Simulation summary

Within r2SCAN+D3(BJ), a neutral Cu-on-Pt antisite in RhPt2Cu5 (I4/mmm) (32-atom cell) is found to have an electronic density of states near the Fermi level (within about 0.4 eV) of 0.744 states/eV per atom.
Within r2SCAN+rVV10, a neutral V-on-Ti antisite in TiV2N (P4/nmm) (32-atom cell) is found to have an electronic density of states near the Fermi level (within about 0.4 eV) of 0.753 states/eV per atom.
Within r²SCAN, a neutral missing Sn atom (site 2 of 4) in Sn5Ge7 (P2) (supercell of 24 atoms) is found to have an electronic density of states near the Fermi level (within about 0.4 eV) of 0.251 states/eV per atom.
Within HSE06, a neutral Al-on-Li antisite in LiMoOsAl (F-43m) (32-atom cell) is found to have an electronic density of states near the Fermi level (within about 0.4 eV) of 0.270 states/eV per atom.
PrB4 (praseodymium tetraboride) (P4/mbm) was studied in PBEsol, where its electronic density of states near the Fermi level (within about 0.4 eV) equals 1.277 states/eV per atom, its spin polarisation of the electronic states near the Fermi level equals 82.22 % and its highest spin magnetic moment among all atomic sites equals 1.722 Bohr magnetons.
Within r2SCAN+SOC, a Cd dopant on a Ta site in C15 TaV2 (Fd-3m) (1 out of 8) is found to have an electronic density of states near the Fermi level (within about 0.4 eV) of 0.945 states/eV per atom.
Within r²SCAN, neutral antisite Pt on the Te sublattice in PtSnTe (Pca2_1) (supercell of 24 atoms) (remark: doubtful: the average over energy may be far from the value at the Fermi level itself, and can even change the other way) is found to have an electronic density of states near the Fermi level (within about 0.4 eV) of 0.154 states/eV per atom.
An Au dopant on an In site in MgAgCuIn (F-43m) (1 out of 8) was studied in sX-LDA, where its electronic density of states near the Fermi level (within about 0.4 eV) equals 0.193 states/eV per atom.
Within PBEsol, Hf2CoCu3Al2 (P3m1) is found to have an electronic density of states near the Fermi level (within about 0.4 eV) of 0.519 states/eV per atom.
A Pb dopant on a Ru site in B2 VRu (Pm-3m) (1 out of 16) was studied in optB88-vdW, where its electronic density of states near the Fermi level (within about 0.4 eV) equals 1.611 states/eV per atom.
A Cl dopant on a C site (site 3 of 4) in HfTa5C6 (P4/mmm) (1 out of 24) was studied in PBEsol, where its electronic density of states near the Fermi level (within about 0.4 eV) equals 0.295 states/eV per atom.
Within optB88-vdW, a P dopant on a N site in Ta5MoN6 (P-6) (doped with 16.7% phosphorus) is found to have an electronic density of states near the Fermi level (within about 0.4 eV) of 0.322 states/eV per atom.
Neutral H at an interstitial site in Ba4Ga (I4/m) (supercell of 25 atoms) was studied in MS-PBEl, where its electronic density of states near the Fermi level (within about 0.4 eV) equals 0.968 states/eV per atom.
Within r²SCAN, a neutral Si vacancy in RuAl6Si2 (P31m) (27-atom cell) is found to have an electronic density of states near the Fermi level (within about 0.4 eV) of 0.344 states/eV per atom.
Within HSE06, an Ag dopant on an Ir site in Y2IrSi (C2) (1 out of 7) is found to have an electronic density of states near the Fermi level (within about 0.4 eV) of 0.586 states/eV per atom.
A Pd dopant on a W site in hP12-tungsten diboride (P6_3/mmc) (doped with 25% palladium) was studied in LDA, where its electronic density of states near the Fermi level (within about 0.4 eV) equals 0.242 states/eV per atom.